{"formula": "yttrium hypocarbide electride", "case": "(10-11) face, film thickness 9.1 Å", "xc": "GGA-PBEsol", "theoretical bandgap energy [eV]": 0.00, "measured": "bulk Y2C (R-3m): band gap = 0 eV (metallic, no gap)"}
{"formula": "Ru3Ge7", "sg": "Im-3m", "case": "point defect v_Ru×, Ge-rich case, periodic cell with 40 atoms", "xc": "r²SCAN", "formation energy E_f [eV]": 1.35}
{"formula": "IrRh2Pt", "sg": "R-3m", "case": "(11-20) face, film thickness 4.1 Å", "xc": "vdW-DF-cx", "D(E) averaged from about 0.2 eV below to about 0.2 eV above E_F [states/eV per atom]": 2.331}
{"formula": "TiPdNiAu", "sg": "I-4m2", "xc": "MS-B86bl", "remark": "doubtful: it includes the strain energy of another functional's geometry", "E_f [eV per atom]": -0.53}
{"formula": "Fe2GeO5", "sg": "Cmcm", "case": "(001) face, film thickness 14.2 Å", "xc": "HSE12s", "net spin moment [μ_B/atom]": 1.08}
{"formula": "NaMgCuF6", "sg": "P312", "case": "(11-20) surface, 10.3 Å film", "xc": "r²SCAN", "remark": "doubtful: the run may have ended in a false, metastable or unconverged electronic or spin state", "specific surface energy [J m-2]": 0.83}
{"formula": "Mg3La4Y", "sg": "P4/mmm", "xc": "HSE", "remark": "doubtful: it includes the strain energy of another functional's geometry", "E_f [eV per atom]": -0.11}
{"formula": "LaRhAsO", "sg": "P4/nmm", "case": "(100) face, film thickness 8.2 Å", "xc": "mBEEF", "work function [eV]": 3.70}